Computed values

| formula | symmetry | measured | functional | result |
|---|---|---|---|---|
| Hg3Bi2 | P-3m1 | - | rSCAN | density of states within about 0.2 eV of the Fermi energy 0.320 states/eV per atom |
| face-centered cubic Ti | - | Ti (P63/mmc): Young's modulus = 105 GPa (293 K); Ti (phase not stated): shear modulus = 44 GPa (listed as C44 of isotropic polycrystal) | r²SCAN+rVV10 | density of states within about 0.2 eV of the Fermi energy 1.553 states/eV per atom; mean carrier speed at the Fermi energy 3.524 10⁵ m/s; polycrystalline shear modulus in the Voigt-Reuss-Hill approximation 39.43 GPa; VRH-averaged elastic modulus E 106.2 GPa; c<sub>11</sub> 138.8 GPa; c<sub>12</sub> 104.2 GPa |